Q: What does r2SCAN+rVV10 give for BaLiP (space group P6₃/mmc)?
A: The V/N is 25.4 Å³ per atom.

Q: What does GGA-PBEsol give for BC₂₄N₇Zr₃₂ (space group P4/mmm)?
A: The V/N is 12.6 Å³ per atom.